## reduced-density amorphous InGaZnO₄ (ρ = 4.75 g cm⁻³), O atom (neighbours Ga at 1.85 Å (which has 5 O), Ga at 1.85 Å (4 O), Zn at 2.08 Å (4 O)), defect-free, quenched sample 6, 1 eV broadening, energy scale calibrated to ZnO's measured peak
r2SCAN with a full core hole results
remark: such values missed their lab check; a learned potential made the glass
O K-edge XANES onset energy at σ = 0.25 Mb: 532.33 eV
E_centroid (O K-edge XAS, 528–548 eV): 538.74 eV
position of the 1st of 2 absorption peaks at the O K edge: 534.7 eV
position of the 2nd of 2 oxygen K-edge absorption peaks: 545.5 eV